Calculated properties

formula; space group; theory; result
rhombohedral ordered GeS0.5Se0.5; R-3m, #166; SevenNet-0 (machine-learned potential); enthalpy of formation -0.17 eV/atom
monoclinic MoSe3Te5W3; Pm, #6; DFT-LDA; density of states within about 0.4 eV of the Fermi energy 0.284 states/eV per atom